{"compound": "amorphous SiO2/predominantly crystalline HfO2 with an oxide layer of 75% zirconium and 25% lutetium", "method": "DFT-r2SCAN", "remark": "a learned potential made the glass", "threshold shift [V]": -0.093, "added thickness [Å]": 2.593, "energy per cation from its crystalline oxide [eV]": 0.369}
{"compound": "amorphous SiO2/predominantly crystalline HfO2 with an oxide layer of 50% beryllium and 50% germanium", "method": "DFT-r2SCAN", "remark": "a learned potential made the glass", "threshold shift [V]": 0.158, "added thickness [Å]": 1.918, "energy per cation from its crystalline oxide [eV]": 0.393}
{"compound": "amorphous SiO2/largely crystalline HfO2 with an oxide layer of 50% In and 50% Nb, at 10.9×10¹⁴ cations/cm²", "method": "DFT-r2SCAN", "remark": "a learned potential made the glass; this method failed its lab check", "threshold shift [V]": -0.185, "added thickness [Å]": 4.273, "energy per cation from its crystalline oxide [eV]": 0.191}
{"compound": "amorphous SiO2/largely crystalline HfO2 with an oxide layer of Pr", "method": "DFT-r2SCAN", "remark": "a learned potential made the glass", "threshold shift [V]": -0.682, "added thickness [Å]": 2.849, "energy per cation from its crystalline oxide [eV]": -0.422}